DFT results

At the r2SCAN+U level, Pa3PuO8 (Pm-3m) shows a permittivity at 633 nm (ε1) of 3.3 and a permittivity at 633 nm (ε2) of 1.7.
At the r²SCAN level, Mg5Bi (R32) shows a permittivity at 633 nm (ε1) of -32 and a permittivity at 633 nm (ε2) of 21.
At the r²SCAN level, tetragonal Nb4GaSi (P4/mcc, no. 124) shows a permittivity at 633 nm (ε1) of 1.3 and a permittivity at 633 nm (ε2) of 26.
According to r²SCAN, monoclinic PtAgAu3 (C2/c, no. 15) has a permittivity at 633 nm (ε1) of -6.6 and a permittivity at 633 nm (ε2) of 14.
According to r²SCAN, tetragonal Sr2ZnIn7 (P-4m2, no. 115) has a permittivity at 633 nm (ε1) of 0.09 and a permittivity at 633 nm (ε2) of 27.
At the r²SCAN level, orthorhombic La2Pd8P (Amm2, no. 38) shows a permittivity at 633 nm (ε1) of -1.7 and a permittivity at 633 nm (ε2) of 25.
At the r²SCAN level, monoclinic TiNb2C3 (C2/m, no. 12) shows a permittivity at 633 nm (ε1) of 2.7 and a permittivity at 633 nm (ε2) of 9.8.
At the r²SCAN level, tetragonal SrPd2Al2 (P4/nmm, no. 129) shows a permittivity at 633 nm (ε1) of -11 and a permittivity at 633 nm (ε2) of 11.
At the r²SCAN level, quaternary Heusler MnCoNiSn shows a permittivity at 633 nm (ε1) of 2.3 and a permittivity at 633 nm (ε2) of 21.
At the r²SCAN level, monoclinic Ba2CuGa2 (C2/m, no. 12) shows a permittivity at 633 nm (ε1) of 1.1 and a permittivity at 633 nm (ε2) of 13.
At the r²SCAN level, orthorhombic ZrRhPd (Cmmm, no. 65) shows a permittivity at 633 nm (ε1) of 11 and a permittivity at 633 nm (ε2) of 26.
According to r²SCAN, tetragonal La2MgNi3Sb4 (P-4m2, no. 115) has a permittivity at 633 nm (ε1) of 4.0 and a permittivity at 633 nm (ε2) of 19.
At the r²SCAN level, hexagonal Y2RhAs2 (P63/mmc, no. 194) shows a permittivity at 633 nm (ε1) of 4.0 and a permittivity at 633 nm (ε2) of 8.2.
According to r²SCAN, cubic Ti6IrPt (Pm-3, no. 200) has a permittivity at 633 nm (ε1) of -8.5 and a permittivity at 633 nm (ε2) of 29.
At the r²SCAN level, tetragonal vanadium monoboride (I41/amd, no. 141) shows a permittivity at 633 nm (ε1) of 4.8 and a permittivity at 633 nm (ε2) of 23.
At the r²SCAN level, hexagonal LaNiCu4 (P-6m2, no. 187) shows a permittivity at 633 nm (ε1) of -8.0 and a permittivity at 633 nm (ε2) of 17.